First-principles data

## SiOₓ (amorphous, x = 1.5, cell formula Si44O66), reaction Si-Si + H2O → Si-OH + H-Si of one molecule with one Si-Si bond, at one 2.41 Å bond picked for a low transition state, with the attacked Si bonded to 2 O and 2 Si, and the leaving Si to 4 Si at angles of 97°, 118° and 121° to the bond, in the product
r²SCAN+rVV10 results
remark: the glass is a bond-switching model
atoms-in-molecules (AIM) charge on the Si undergoing attack: 2.44 e
Bader charge on the leaving Si atom: 0.90 e
Bader charge q of the O from the incoming molecule: -1.47 e
QTAIM charge of the transferred H atom: -0.62 e

## FSG dielectric (SiOF) with [F] = 7 at.% (Si36F8O68), reaction Si-O + NH3 → Si-NH2 + H-O of one molecule with one Si-O bond, at one 1.62 Å bond picked as typical, with the attacked Si bonded to 4 O, and the leaving O to 2 Si at an angle of 141° to the bond, before the molecule comes
r²SCAN+rVV10 results
remark: the glass is a bond-switching model
atoms-in-molecules (AIM) charge on the Si undergoing attack: 3.27 e
Bader charge on the leaving O atom: -1.62 e